compound  symmetry  case  functional  D(E) averaged from about 0.4 eV below to about 0.4 eV above E$_F$ [states/eV per atom]
Ti-Bi compound TiBi$_4$  C2/c, monoclinic  substitutional hafnium impurity at the titanium site, 1 out of 6  HISS  0.463
Zr10AlSnSb4  I422  Cd substituting for Sb, 12.5% Cd  r2SCAN+SOC  0.704
Mg2TiGa  P4/mmm  Ta substituting for Ti, 1 in 8  optB88-vdW  0.540
Ca2BiAs  P4/mmm  Sn substituting for Bi, 1 in 8  r2SCAN meta-GGA  0.386